an O vacancy with added H near the interface of HfO2/SiO2 on Si(001) (model 2), 2.6 Å into the amorphous SiO2 from interface 1, the upper (001) face of Si against SiO2 by r²SCAN (remark: one site in one model; the same calculation in HSE06 missed its lab check) -> ε(0/-1) − E_VBM, Si 0.72 eV
O vacancy with added 2 H near the interface of SiO2 on Si(001) (model 3), distance from interface 1 into the amorphous SiO2: 5.6 Å by HSE06 (remark: one site in one model; one charge is only metastable; the passivant doesn't stay bonded at the defect; includes a wider rearrangement of the stack; its rebonding leaves an atom further out short of a bond; the defect moves or rebonds away from this site; its depth differs with its charge; this method missed its lab check) -> ε(+3/+2) − E_VBM, Si -3.27 eV
Si4O5N2/Si(001), Si dangling bond (backed by three Si, a model of the Pb1 centre) with Al in place of the Si near the interface, depth in Si = 1.1 Å, relative to interface 2 by HISS (remark: one site in one model; a metastable level in HSE06; the same calculation in HSE06 missed its lab check) -> ε(+2/+1) − E_VBM, Si 1.05 eV, ε(+1/0) − E_VBM, Si 0.09 eV